C40 tantalum disilicide by revPBE => density of states within about 0.2 eV of the Fermi level 0.366 states/eV per atom
FeNiB₂ (space group No. 31) by BLYP (remark: doubtful) => density of states within about 0.2 eV of the Fermi level 0.260 states/eV per atom
Ti₂HfCN₂(010) surface (space group No. 71), 8.9 Å thick film by DFT (LDA) => density of states within about 0.2 eV of the Fermi level 0.321 states/eV per atom
Ti₂PdZn(110) surface (space group No. 99), 4.5 Å thick film by DFT-PBE => density of states within about 0.2 eV of the Fermi level 1.009 states/eV per atom